crystal & symmetry & case & theory & remark & most positive stable charge [e] & lowest stable charge state q [e] \\
\hline
cubic ordered ZnSe0.25S0.75 & #215 & F replacing Se (FSe), alloy with an ordered atomic arrangement & r2SCAN with HSE06 band edges & this method missed its lab check & 1 & -1 \\